DFT results

IrNi2Sb6 [P-31m], (11-20) surface plane, slab thickness = 13.3 Å by r2SCAN → density of states within about 0.2 eV of the Fermi level 0.418 states/eV per atom
Ca6ZnGa [I4/mmm], (100) surface, 5.2 Å film by LDA → density of states within about 0.2 eV of the Fermi level 0.930 states/eV per atom
MnSnSb2O8 [Cmmm], (010) surface plane, slab thickness = 3.4 Å by PBEsol (remark: not the ground state) → density of states within about 0.2 eV of the Fermi level 0.111 states/eV per atom, spin polarisation near the Fermi level -8.67 %, largest spin moment on one atom 3.026 μB
La6RuTe5 [C2/m], (010) surface plane, slab thickness = 13.4 Å by r2SCAN → density of states within about 0.2 eV of the Fermi level 0.760 states/eV per atom
ZrTiNb2N4 [P3m1], (11-20) surface plane, slab thickness = 4.5 Å by PBEsol → density of states within about 0.2 eV of the Fermi level 0.712 states/eV per atom
HfN [P63/mmc], (10-10) surface, 8.1 Å film by vdW-DF-cx → density of states within about 0.2 eV of the Fermi level 0.330 states/eV per atom
Ca5Zn4Ga [P4/mmm], (101) surface plane, slab thickness = 7.1 Å by PBEsol → density of states within about 0.2 eV of the Fermi level 0.814 states/eV per atom
Mg4La2IrRh [Amm2], (010) surface plane, slab thickness = 4.1 Å by HSE06 (remark: doubtful) → density of states within about 0.2 eV of the Fermi level 0.466 states/eV per atom